Compound; System; Functional; Remark; Result
normal As-As bond with 2 extra F atoms near the Al2O3/In0.5Ga0.5As(001) interface with As termination; 1.2 Å into the In0.5Ga0.5As from interface 1, the upper As-terminated (001) face of In0.5Ga0.5As against Al2O3; HSE; "one site in one model; the passivant doesn't stay bonded at the defect; includes a wider rearrangement of the stack; not checked against measurements"; "binding energy of 2 F relative to free atoms (positive = bound), in charge state +2 before and after 9.51 eV; binding energy of 2 F relative to free atoms (positive = bound), in charge state +1 before and after 8.79 eV"
an O vacancy with added 2 F near the interface of SiO2 on the polar faces of Al0.25Ga0.75N; 1.0 Å into the amorphous SiO2 from interface 1, the metal face, (0001), of Al0.25Ga0.75N against SiO2; HSE; "one site in one model; includes a wider rearrangement of the stack; not checked against measurements"; "binding energy w.r.t. 2 gas-phase F atoms (positive when bound), Fermi level at the valence band edge of Al0.25Ga0.75N 6.89 eV; energy released on binding 2 free F atoms, EF at mid-gap of Al0.25Ga0.75N 10.61 eV"